Computed values

Task: estimate the r2SCAN result for ordered Ga0.2Al0.8As0.8Sb0.2 (space group No. 44).
Answer: hole effective mass m_h* harmonically averaged over directions 0.241 m_e, arithmetic mean of the Voigt and Reuss shear moduli 42.19 GPa, aggregate Young's modulus Y (VRH) 105.5 GPa, ν_H 0.250 and empirical Vickers hardness estimate 6.371 GPa

Task: estimate the PBEsol result for TiV5C4N2 (space group No. 5) (remark: doubtful: it relaxed to a cell whose proportions differ from the given one's by over 8%).
Answer: formation energy from the elements -0.8 eV per atom

Task: estimate the optB88-vdW+SOC result for Ta3Mn2Fe (space group No. 123).
Answer: calculated E_g 0.0 eV

Task: estimate the PBEsol result for Sr5Mg (space group No. 123) (on the lattice of Ca5Mg).
Answer: c-axis resistivity scaling figure of merit (ρ_0λ) 56.20 10⁻¹⁶ Ω m²

Task: estimate the PET-OMAD-S (machine-learned potential) result for AgAl3As2Te2 (space group No. 115) (+0.8% biaxial strain in the (100) plane).
Answer: V/N 27 Å3/atom

Task: estimate the PET-OMat-S (machine-learned potential) result for Ca4Pt (space group No. 10).
Answer: lowest optical phonon frequency at Γ (imaginary shown as negative) 66.09 cm^-1

Q: What does r2SCAN give for Ba3In2O5Se (space group No. 123)?
A: The formation energy from the elements is -2.3 eV per atom.

Task: estimate the SevenNet-0 (machine-learned potential) result for ScInCO (space group No. 166) (remark: without LO-TO splitting).
Answer: highest phonon wavenumber at q = 0 (without LO–TO splitting) 505 cm^-1